Simulation summary

YHfAl4 (F-43m, cubic); r²SCAN; unscreened intraband plasma energy 3.17 eV; lowest plasmon frequency 15.35 eV; solar absorptivity of the opaque material 41 %; daylight transmittance of a 10 nm film 12 %; mean imaginary dielectric constant ε₂ due to interband transitions at wavelengths of 800 to 2500 nm 31
AcIr3Ge2 (P6/mmm, hexagonal); r²SCAN; unscreened intraband plasma energy 4.84 eV; minimum unscreened plasma energy over polarizations 2.94 eV; lowest plasmon frequency 13.99 eV; plasmonic figure of merit −ε′/ε″ at 633 nm 0.13; solar absorptivity of the opaque material 40 %; daylight transmittance of a 10 nm film 29 %
CuIn2Se4 (C2/m); r2SCAN+rVV10; unscreened intraband plasma energy 2.56 eV; minimum unscreened plasma energy over polarizations 0.53 eV; lowest plasmon frequency 16.31 eV; interband absorption edge 0.56 eV; solar absorptivity of the opaque material 66 %; daylight transmittance of a 10 nm film 57 %
Ni2PtAu (P4/mmm, tetragonal); r²SCAN; unscreened intraband plasma energy 6.09 eV; minimum unscreened plasma energy over polarizations 5.68 eV; plasmonic figure of merit −ε′/ε″ at 633 nm 0.82; solar absorptivity of the opaque material 27 %; daylight transmittance of a 10 nm film 25 %; hyperbolic bandwidth 0.00 eV